## SrSeS (Cmmm, #65), 1/1 SL
DFT (r2SCAN) results
avg. NN distance (Se): 2.433 Å